Simulation summary

r2SCAN+rVV10 run on amorphous Si3N4 with 4.3 NH2 and 4.3 NH per nm², reaction RuO4 → RuO4* (in which the surface's Si-N bond parts) at a full inhibitor layer of hexafluoroacetylacetone (enol) (bound by Hhfac + NH2* → C5HO2F6* + NH3; 1.7 per nm²), less one molecule per cell,, 1.16 nm² cell (remark: not checked against measurements; a structure isn't fully relaxed; from a constrained structure, not a true saddle; its edge-sharing tetrahedra may be unusually reactive; one patch of a glass that a learned potential made; the slab has a lower form) finished: transition-state energy (relative to the separated reactants) = 2.43 eV, activation barrier (from the adsorbed state) = 3.21 eV, shift of the transition-state energy by the inhibitor (inhibited less uninhibited surface, each at its best site) = 2.02 eV
optB88-vdW//r2SCAN+rVV10 run on amorphous SiO2 with 4.1 OH/nm², reaction O-H* + HfCl4 → O-HfCl3* + HCl at a full inhibitor layer of trimethoxy(propyl)silane (bound by Si(nPr)(OMe)3 + H* → SiC5H13O2* + CH4O; 2.8 per nm²), less one molecule per cell,, 1.45 nm² supercell (remark: not checked against measurements; an unconfirmed saddle; one patch of a glass that a learned potential made; the slab has a lower form) finished: transition-state energy (relative to the separated reactants) = -0.90 eV, activation barrier (from the adsorbed state) = 0.43 eV, shift of the transition-state energy by the inhibitor (inhibited less uninhibited surface, each at its best site) = -0.21 eV
r2SCAN+rVV10 run on methylated silica glass (SiCOH) with equal numbers of methyl groups and Si atoms (simulation cell Si22C22O33H66), reaction Si-O + HBr → Si-Br + H-O of one molecule with one Si-O bond, one bond chosen as representative, 1.63 Å long, coordination 3 O + 1 C at the attacked Si and 2 Si at the leaving O, angle at that O 130° (remark: barely checked against measurements; the glass is a bond-switching model; probably about 0.2 eV too low, to judge by coupled cluster on molecules) finished: transition-state energy (relative to the free gas and the empty glass) = 1.16 eV, activation barrier (from the molecule's lowest state beside the bond) = 1.47 eV
r2SCAN+rVV10 run on amorphous silicon oxycarbide with 9% C and no H (modelled as Si42C10O64), reaction Si-O + H2O → Si-OH + H-O of one molecule with one Si-O bond, at one 1.61 Å bond picked as typical, with the attacked Si bonded to 4 O, and the leaving O to 2 Si at an angle of 129° to the bond (remark: barely checked against measurements; the glass is a bond-switching model; probably about 0.2 eV too low, to judge by coupled cluster on molecules; the attacked bond doesn't fully break) finished: transition-state energy (relative to the free gas and the empty glass) = 1.29 eV, activation barrier (from the molecule's lowest state beside the bond) = 1.76 eV
optB88-vdW//r2SCAN+rVV10 run on bare (111) face of copper, reaction RuO4 → RuO3* + O* at a full inhibitor layer of HCOOH (bound by HCOOH → CHO2* + ½ H2; 6.7 per nm²), less one molecule per cell,, 1.48 nm² supercell (remark: not checked against measurements; from a constrained structure, not a true saddle; its electronic state is in doubt; the inhibitors move aside, over an unknown barrier) finished: transition-state energy (relative to the separated reactants) = -0.92 eV, activation barrier (from the adsorbed state) = 1.00 eV, shift of the transition-state energy by the inhibitor (inhibited less uninhibited surface, each at its best site) = 0.98 eV
rev-vdW-DF2//r2SCAN+rVV10 run on bare (110) face of molybdenum, reaction MoCl5 → MoCl4* + Cl* at a full inhibitor layer of CF3COOH (bound by CF3COOH → C2OF3* + O* + ½ H2; 3.9 per nm²), 1.54 nm² supercell (remark: not checked against measurements; from a constrained structure, not a true saddle; the inhibitors move aside, over an unknown barrier) finished: transition-state energy (relative to the separated reactants) = -0.31 eV
HSE06-D3(BJ)//r2SCAN+rVV10 run on amorphous InGaZnO4 with 6.9 OH per nm², reaction O-H* + Ru(EtCp)2 → O-Ru(EtCp)* + EtCpH (Ru(EtCp)2 = bis(ethylcyclopentadienyl)ruthenium) at a full inhibitor layer of butanethiol (bound by BuSH + OH* → C4H9S* + H2O; 5.2 per nm²), less one molecule per cell,, 1.16 nm² cell (remark: not checked against measurements; a higher saddle may lie on the way; a lower path may exist; a spectator ligand has slipped on or left its metal; one patch of a glass that a learned potential made; the reference layer relaxed to a lower form; the slab has a lower form) finished: transition-state energy (relative to the separated reactants) = 3.99 eV, activation barrier (from the adsorbed state) = 4.73 eV, shift of the transition-state energy by the inhibitor (inhibited less uninhibited surface, each at its best site) = 3.27 eV
HSE06-D3(BJ)//r2SCAN+rVV10 run on amorphous Al2O3 with 7.2 OH/nm², reaction O-H* + Mo(NMe2)4 → O-Mo(NMe2)3* + HNMe2 (Mo(NMe2)4 = tetrakis(dimethylamido)molybdenum) at a full inhibitor layer of aniline (bound by aniline + OH* → C6H6N* + H2O; 4.5 per nm²), less one molecule per cell,, 1.11 nm² supercell (remark: not checked against measurements; from a constrained structure, not a true saddle; one patch of a glass that a learned potential made; the slab has a lower form) finished: transition-state energy (relative to the separated reactants) = 4.44 eV, activation barrier (from the adsorbed state) = 5.23 eV, shift of the transition-state energy by the inhibitor (inhibited less uninhibited surface, each at its best site) = 5.46 eV
r2SCAN+rVV10 run on pristine TiN(100), reaction [C5H7O2]* + Ru(EtCp)2 → EtCp* + [C5H7O2]Ru(EtCp)* (Ru(EtCp)2 = bis(ethylcyclopentadienyl)ruthenium) at a full inhibitor layer of acetylacetone (enol) (bound by Hacac → C5H7O2* + ½ H2; 3.4 per nm²), 1.78 nm² supercell (remark: not checked against measurements; a structure isn't fully relaxed; a surface atom is drawn up, over an unknown barrier; from a constrained structure, not a true saddle; its electronic state is in doubt) finished: transition-state energy (relative to the separated reactants) = 7.30 eV, activation barrier (from the adsorbed state) = 7.91 eV
r2SCAN+rVV10 run on Si27C18O45H54 model of organosilicate glass (SiCOH) with a methyl-to-silicon ratio of 2:3, reaction Si-CH3 + H2O → Si-OH + CH4 of one molecule with one Si-CH3 bond, a single 1.83 Å bond, picked for its low TS energy, between the attacked Si (bound to 3 O, 1 C) and the leaving C (bound to 3 H, 1 Si, angles to the bond 110°, 111°, 113°) (remark: barely checked against measurements; the glass is a bond-switching model; probably about 0.2 eV too low, to judge by coupled cluster on molecules) finished: transition-state energy (relative to the free gas and the empty glass) = 1.52 eV, activation barrier (from the molecule's lowest state beside the bond) = 1.97 eV
rev-vdW-DF2 on r2SCAN+rVV10 geometries run on a-SiN:H with 20 at.% H (Si44N62H26 model), reaction Si-H + HBr → Si-Br + H2 of one molecule with one Si-H bond, for a single 1.48 Å bond chosen for its low-energy transition state, bond lengths at the attacked atom Si–H 1.48 Å and Si–N 1.72, 1.73 and 1.75 Å, departing H bound to 1 Si (remark: barely checked against measurements; the glass is a bond-switching model; probably about 0.2 eV too low, to judge by coupled cluster on molecules) finished: transition-state energy (relative to the free gas and the empty glass) = 0.72 eV, activation barrier (from the molecule's lowest state beside the bond) = 1.47 eV
PBE0-D3(BJ) on r2SCAN+rVV10 geometries run on FSG (SiOF) with 7 at.% F (modeled as Si36F8O68), reaction Si-F + H2 → Si-H + HF of one molecule with one Si-F bond, on average for 3 bonds taken as representative (remark: barely checked against measurements; the glass is a bond-switching model; probably about 0.2 eV too low, to judge by coupled cluster on molecules) finished: transition-state energy (relative to the free gas and the empty glass) = 2.57 eV, activation barrier (from the molecule's lowest state beside the bond) = 2.69 eV